First-principles data

| Compound | Case | Functional | Remark | Activation energy from the adsorbed state [eV] | ΔE‡ measured from the separated reactants [eV] | Reverse activation energy relative to the adsorbed products [eV] | Overall activation energy (maximum energy rise from any state to any later state, desorption included) [eV] |
|---|---|---|---|---|---|---|---|
| a-SiO₂ with 4.1 surface OH sites per nm² | etch step (*O)SiF3 + CHF3(g) → *OCHF2 + SiF4(g) (CHF3 breaking the last Si-O back bond; once the site has reacted with 2 HF), four-coordinate Si site, Si-F = 1.56/1.57/1.57 Å and Si-O = 1.60 Å in the initial state, 1.60 Å bond dissociates, 1.45 nm² periodic cell | HSE06-D3(BJ)//r²SCAN+rVV10 with a CCSD(T) cluster correction | r2SCAN+rVV10 missed its lab check on barriers; one patch of a glass that a learned potential made; one site of one small amorphous model; the saddle may be that of another motion; the surface is metastable, as it has a lower form | 2.28 | 2.03 | 2.13 | 2.28 |